{"compound": "Cs6Cr2O7", "space_group": "P21/c", "method": "r2SCAN+U shifted to the HSE06 gap", "RI (long-wavelength limit)": 1.80, "ε∞": 3.24, "refractive index at 589 nm": 1.84, "long-wavelength birefringence": 0.025, "optical anisotropy Δn (589 nm)": 0.027, "Abbe number Vd": 25}
{"compound": "Lu (lutecium)", "space_group": "#166", "method": "DFT-r2SCAN", "Lu 5d electron count per atom (filled states)": 2.1, "occupied Lu 5d band center relative to the Fermi level [eV]": -1.23, "Lu 4f electron count per atom (filled states)": 14, "occupied Lu 4f band center relative to the Fermi level [eV]": -5.03}
{"compound": "Ti₃RuPd₂ intermetallic", "space_group": "#123", "method": "DFT-r2SCAN", "elastic constant C11 [GPa]": 263, "elastic constant C12 [GPa]": 119, "elastic constant C13 [GPa]": 142, "elastic constant C33 [GPa]": 252, "elastic constant C44 [GPa]": 61.6, "elastic constant C66 [GPa]": 60.0}
{"compound": "sodium manganese fluoride (Na₆MnF₈)", "space_group": "#225", "method": "r2SCAN+U", "volume magnetization μ0M [T]": 0.30}
{"compound": "Ti₅Co₄Ag intermetallic", "space_group": "#123", "method": "DFT-r2SCAN", "plasma energy ħω_p [eV]": 3.43, "root-mean-square Fermi velocity [×10⁵ m/s]": 3.25, "product of resistivity and mean free path [×10⁻¹⁶ Ω m²]": 14.8, "min. plasma freq. [eV]": 2.82, "maximum plasma energy ħω_p [eV]": 3.69, "ρλ along the most favorable axis [×10⁻¹⁶ Ω m²]": 12.6}
{"compound": "Sc4RhIr2", "space_group": "R-3m", "method": "DFT-r2SCAN", "plasma energy ħω_p [eV]": 3.72, "root-mean-square Fermi velocity [×10⁵ m/s]": 4.09, "product of resistivity and mean free path [×10⁻¹⁶ Ω m²]": 15.7, "min. plasma freq. [eV]": 3.58, "maximum plasma energy ħω_p [eV]": 3.99, "ρλ along the most favorable axis [×10⁻¹⁶ Ω m²]": 13.6}
{"compound": "sodium mercury rhodium oxide (Na₃Hg₂RhO₆)", "space_group": "#12", "method": "DFT-r2SCAN", "shortest Rh–O distance [angstrom]": 1.97, "shortest Na–O distance [angstrom]": 2.30, "shortest Hg–O distance [angstrom]": 2.32}
{"compound": "yttrium iridium phosphide (YIrP)", "space_group": "#198", "method": "DFT-r2SCAN", "mean atomic volume [A^3/atom]": 19.1}
{"compound": "cesium sodium lithium antimonide (Cs₂NaLi₃Sb₂)", "space_group": "#6", "method": "r2SCAN+rVV10", "effective mass of electrons [m0]": 0.27}
{"compound": "Li2PbI4", "space_group": "C2/m", "method": "r2SCAN shifted to the HSE06 gap+SOC", "theoretical excess of the optical onset over the energy gap [eV]": 0.08, "direct optical absorption onset E_onset at 10 μm⁻¹ [eV]": 2.89, "linear absorption coefficient (direct transitions, 589 nm) [per μm]": 0.00, "ideal solar cell efficiency for a 0.5 μm thick absorber with direct absorption only [%]": 12.1}
{"compound": "RhPd₆Pt intermetallic", "space_group": "#123", "method": "DFT-r2SCAN", "average Bader volume per Rh atom [Å^3]": 14.8, "average Bader volume per Pd atom [Å^3]": 14.6, "average Bader volume per Pt atom [Å^3]": 17.0}
{"compound": "sodium lead neptunium selenide (Na₂Pb₃NpSe₆)", "space_group": "#12", "method": "r2SCAN+rVV10", "splitting between the top valence band and the next same-spin band [eV]": 0.13}
{"compound": "CoIrPt6", "space_group": "I4/mmm", "method": "DFT-r2SCAN", "shortest Co–Pt distance [angstrom]": 2.69, "shortest Ir–Pt distance [angstrom]": 2.69, "closest Pt–Pt contact distance [angstrom]": 2.73}
{"compound": "copper zinc oxide (Cu₂ZnO₄)", "space_group": "#2", "method": "DFT-r2SCAN", "electron effective mass at 2° from the normal to the ac plane [m0]": 0.80, "me* (5° from [100]) [m0]": 2.0, "electron effective mass along a direction 4° from [001] [m0]": 2.6}
{"compound": "potassium cerium indium bromide (KCeIn₂Br₆)", "space_group": "#146", "method": "r2SCAN+U", "average Bader volume per K atom [Å^3]": 22.1, "average Bader volume per Ce atom [Å^3]": 21.4, "average Bader volume per In atom [Å^3]": 34.2, "average Bader volume per Br atom [Å^3]": 43.7}
{"compound": "sodium hafnium nitride (NaHf₂N₃)", "space_group": "#63", "method": "r2SCAN shifted to the HSE06 gap", "theoretical excess of the optical onset over the energy gap [eV]": 0.02, "direct optical absorption onset E_onset at 10 μm⁻¹ [eV]": 3.92, "linear absorption coefficient (direct transitions, 589 nm) [per μm]": 7.1, "ideal solar cell efficiency for a 0.5 μm thick absorber with direct absorption only [%]": 29.2}
{"compound": "CrSn₂V₃(PO₄)₆", "space_group": "#1", "method": "r2SCAN+U", "elastic constant C11 [GPa]": 101, "elastic constant C12 [GPa]": 10.4, "elastic constant C13 [GPa]": 44.4, "elastic constant C22 [GPa]": 96.9, "elastic constant C23 [GPa]": 39.0, "elastic constant C33 [GPa]": 123}
{"compound": "Sc2Zr4Ge3C3", "space_group": "C2/c", "method": "DFT-r2SCAN", "average Bader volume per Sc atom [Å^3]": 10.4, "average Bader volume per Zr atom [Å^3]": 13.7, "average Bader volume per Ge atom [Å^3]": 25.7, "average Bader volume per C atom [Å^3]": 15.7}
{"compound": "Ru2TiAl", "space_group": "P4/mmm", "method": "DFT-r2SCAN", "incompressibility [GPa]": 226}
{"compound": "silver aluminum selenide (AgAl₅Se₈)", "space_group": "#111", "method": "GW (G₀W₀@r2SCAN)", "theoretical minimum direct band gap [eV]": 3.11, "Z_VBM": 0.78, "Z_CBM": 0.81, "theoretical Eg^SOC [eV]": 2.78, "theoretical min. direct gap (incl. SOC) [eV]": 3.07}
{"compound": "cesium uranium neptunium selenide (Cs₃U₂NpSe₉)", "space_group": "#164", "method": "r2SCAN+rVV10", "site-projected magnetic moment of U [μ_B]": 1.29, "site-projected magnetic moment of Np [μ_B]": 2.89}
{"compound": "Ca2Pt4SnGe3", "space_group": "P-4m2", "method": "DFT-r2SCAN", "width of the energy range where the principal components of Re ε differ in sign [eV]": 0.00, "average interband dielectric loss factor ε″ over the 800–2500 nm band": 36}
{"compound": "K3MoO4", "space_group": "Pmn21", "method": "r2SCAN+U shifted to the HSE06 gap", "theoretical excess of the optical onset over the energy gap [eV]": 0.68, "direct optical absorption onset E_onset at 10 μm⁻¹ [eV]": 5.26, "linear absorption coefficient (direct transitions, 589 nm) [per μm]": 0.54, "ideal solar cell efficiency for a 0.5 μm thick absorber with direct absorption only [%]": 11.0}
{"compound": "PaCu₄Al₂ intermetallic", "space_group": "#139", "method": "DFT-r2SCAN", "average Bader volume per Pa atom [Å^3]": 20.1, "average Bader volume per Cu atom [Å^3]": 15.8, "average Bader volume per Al atom [Å^3]": 9.9}